Relaxed structures from a DFT study of Ga at the Σ5 (210)[001] symmetric tilt grain boundary in bcc Mo

They can include metastable forms and reference structures, such as a clean host or a free molecule. Learned potentials proposed many of the starting structures, and made any amorphous part.

A slab (GaMo146), relaxed in r2SCAN with the first 21 atoms held:
147
Lattice="12.6031 0 0 0 7.0453 0 0 0 38.36" pbc="T T F"
Mo 2.376 6.385 17.696
Mo 5.518 6.445 17.735
Mo 8.611 6.407 17.716
Mo 11.773 6.369 17.674
Mo 0.765 4.234 18.107
Mo 3.894 4.19 18.112
Mo 7.087 4.167 18.13
Mo 10.257 4.192 18.113
Mo 11.947 1.785 18.876
Mo 1.913 1.766 19.008
Mo 9.458 1.677 19.153
Mo 4.397 1.759 19.28
Mo 6.964 1.787 19.431
Mo 2.398 4.194 20.187
Mo 5.528 4.236 20.19
Mo 8.638 4.195 20.188
Mo 11.805 4.174 20.171
Mo 0.776 6.447 20.563
Mo 3.915 6.391 20.597
Mo 7.118 6.372 20.633
Mo 10.282 6.41 20.575
Mo 5.481 4.863 6.501
Mo 8.65 4.861 6.497
Mo 0.768 2.693 7.139
Mo 3.972 2.866 7.113
Mo 7.067 2.87 7.061
Mo 10.162 2.868 7.109
Mo 2.328 0.793 7.703
Mo 5.486 0.787 7.721
Mo 8.65 0.786 7.717
Mo 11.809 0.794 7.7
Mo 7.067 5.639 8.32
Mo 3.933 5.657 8.335
Mo 10.203 5.659 8.33
Mo 0.767 5.75 8.42
Mo 2.341 3.553 9.048
Mo 11.796 3.555 9.044
Mo 5.493 3.531 9.12
Mo 8.642 3.53 9.116
Mo 0.767 1.428 9.794
Mo 3.904 1.417 9.778
Mo 7.067 1.398 9.782
Mo 10.232 1.417 9.771
Mo 2.331 6.35 10.46
Mo 5.479 6.35 10.503
Mo 8.656 6.35 10.498
Mo 11.806 6.35 10.455
Mo 0.767 4.241 11.177
Mo 3.912 4.248 11.189
Mo 10.224 4.249 11.18
Mo 7.067 4.251 11.216
Mo 2.346 2.129 11.891
Mo 5.497 2.129 11.915
Mo 8.637 2.128 11.91
Mo 11.792 2.128 11.886
Mo 0.77 0.018 12.575
Mo 3.926 0.021 12.604
Mo 7.065 0.027 12.629
Mo 10.208 0.021 12.59
Mo 2.346 4.964 13.306
Mo 5.496 4.954 13.329
Mo 8.637 4.955 13.322
Mo 11.792 4.964 13.296
Mo 0.768 2.857 13.96
Mo 3.921 2.855 13.999
Mo 7.066 2.85 14.027
Mo 10.214 2.857 13.978
Mo 2.351 0.713 14.714
Mo 5.496 0.711 14.736
Mo 8.633 0.708 14.725
Mo 11.792 0.713 14.699
Mo 0.769 5.675 15.411
Mo 3.923 5.681 15.441
Mo 10.214 5.675 15.427
Mo 7.065 5.685 15.47
Mo 5.486 3.545 16.111
Mo 8.659 3.547 16.103
Mo 2.324 3.555 16.085
Mo 11.808 3.551 16.072
Mo 0.764 1.406 16.666
Mo 10.239 1.411 16.7
Mo 3.874 1.421 16.77
Mo 7.082 1.432 16.866
Mo 11.808 1.435 21.444
Mo 2.418 1.422 21.524
Mo 5.528 1.409 21.633
Mo 8.656 1.413 21.603
Mo 0.803 3.542 22.181
Mo 7.088 3.549 22.226
Mo 3.967 3.556 22.213
Mo 10.235 3.551 22.195
Mo 11.831 5.687 22.834
Mo 2.368 5.682 22.862
Mo 5.521 5.676 22.887
Mo 8.68 5.679 22.875
Mo 0.797 0.711 23.566
Mo 3.939 0.712 23.584
Mo 7.101 0.715 23.603
Mo 10.263 0.71 23.567
Mo 2.371 2.854 24.3
Mo 5.522 2.863 24.342
Mo 8.68 2.858 24.32
Mo 11.831 2.855 24.278
Mo 0.798 4.947 24.961
Mo 3.941 4.961 24.995
Mo 7.1 4.962 24.99
Mo 10.259 4.959 24.978
Mo 2.366 0.027 25.701
Mo 5.52 0.022 25.719
Mo 8.683 0.027 25.712
Mo 11.835 0.027 25.676
Mo 0.798 2.137 26.392
Mo 3.94 2.125 26.408
Mo 7.101 2.136 26.413
Mo 10.258 2.126 26.389
Mo 2.373 4.25 27.113
Mo 5.526 4.256 27.128
Mo 8.673 4.253 27.111
Mo 11.83 4.254 27.093
Mo 7.103 6.345 27.818
Mo 0.791 6.351 27.773
Mo 3.964 6.354 27.833
Mo 10.24 6.35 27.816
Mo 2.377 1.403 28.546
Mo 5.544 1.425 28.519
Mo 8.669 1.429 28.53
Mo 11.815 1.41 28.511
Mo 0.79 3.526 29.204
Mo 3.964 3.515 29.224
Mo 10.248 3.527 29.186
Mo 7.104 3.57 29.245
Mo 8.675 5.689 29.945
Mo 2.382 5.633 29.961
Mo 5.539 5.693 29.954
Mo 11.816 5.654 29.96
Mo 0.73 0.743 30.586
Mo 4.018 0.786 30.624
Mo 7.104 0.771 30.555
Mo 10.23 0.813 30.589
Mo 5.501 2.871 31.196
Mo 8.735 2.881 31.197
Mo 2.34 2.866 31.325
Mo 11.828 2.889 31.261
Mo 3.892 4.917 31.836
Mo 10.297 4.878 31.805
Mo 0.816 4.875 31.872
Ga 2.364 0.005 32.501
